{"compound": "reaction Mo(NH)* → Mo* + NH* on Mo/N-terminated β-Mo2N(001)", "method": "rev-vdW-DF2", "remark": "this method missed its lab check; the program warned about an electronic state; the saddle has no imaginary mode on a rigid slab; the barrier may be too low, as DFT didn't follow the whole path", "intrinsic activation energy of the surface step, from the adsorbed reactant [eV]": 0.89}